When Li9NSe3 (Pm-3m, no. 221) (at the lattice parameters of Li9NS3) is calculated with DSH, the theoretical band gap E_g is 3.9 eV.
We ran HSE06+D3(BJ) on W2MoS5Te (Cm, no. 8) and found that its theoretical band gap E_g is 1.5 eV.
When MoIr4Al3 (P4/mmm, no. 123) is calculated with HSE06, the theoretical band gap E_g is 0.0 eV.
We ran r2SCAN on Z phase (TaCrN) ((001) plane strained biaxially by +1.5%, remaining dimensions unchanged) and found that its theoretical band gap E_g is 0.0 eV.